Crystal	Symmetry	Case	Method	Result
NaCl-type InSe	-	substitutional gadolinium impurity at the indium site, substitution level 1/16	PBEsol	average DOS within approximately ±0.4 eV of the Fermi level 0.506 states/eV per atom; spin polarisation near the Fermi level -15.59 %; net μ_spin per cell 6.979 Bohr magnetons; max. atomic spin moment m_s 6.891 Bohr magnetons
hexagonal tantalum niobium nitride (TaNbN₂)	P-62m	-	HSE06	average DOS within approximately ±0.4 eV of the Fermi level 0.030 states/eV per atom
rhombohedral palladium sulfide (Pd₃S₈)	R-3	-	BEEF-vdW	average DOS within approximately ±0.4 eV of the Fermi level 0.484 states/eV per atom
cubic ScCoCuIn intermetallic	F-43m	neutral indium vacancy, 32-atom host supercell	PBEsol	average DOS within approximately ±0.4 eV of the Fermi level 0.764 states/eV per atom; spin polarisation near the Fermi level -11.60 %; net μ_spin per cell 3.494 Bohr magnetons; max. atomic spin moment m_s 0.533 Bohr magnetons
orthorhombic zirconium copper silicide (ZrCuSi)	Pnma	-	PBEsol	average DOS within approximately ±0.4 eV of the Fermi level 0.444 states/eV per atom
trigonal MgZr₆Bi₂ intermetallic	P31m	neutral magnesium-on-zirconium antisite (12-fold site), 27-atom host supercell	HSEsol	average DOS within approximately ±0.4 eV of the Fermi level 0.543 states/eV per atom
monoclinic Y₅Ge₂O₁₂	C2/m	substitutional selenium impurity at the oxygen site (site 3 of 4), substitution level 1/24	PBEsol	average DOS within approximately ±0.4 eV of the Fermi level 0.000 states/eV per atom
hexagonal barium nickel silicide (BaNi₂Si)	P6₃/mmc	-	r2SCAN	average DOS within approximately ±0.4 eV of the Fermi level 0.648 states/eV per atom
monoclinic Sc₃SiSe₂	C2/c	neutral scandium vacancy (site 1 of 2), 36-atom host supercell	r2SCAN+D3(BJ)-ATM	average DOS within approximately ±0.4 eV of the Fermi level 0.238 states/eV per atom
LaRhP	I41md	Sr substituting for La, 1 in 10	BEEF-vdW	average DOS within approximately ±0.4 eV of the Fermi level 0.587 states/eV per atom
monoclinic Ta₂Nb₇ intermetallic	C2/m	substitutional tungsten impurity at the niobium site (site 1 of 4), substitution level 1/28	HSE06	average DOS within approximately ±0.4 eV of the Fermi level 1.107 states/eV per atom
orthorhombic iron rhodium arsenide (FeRhAs₂)	Pmn2₁	-	optPBE-vdW	average DOS within approximately ±0.4 eV of the Fermi level 0.529 states/eV per atom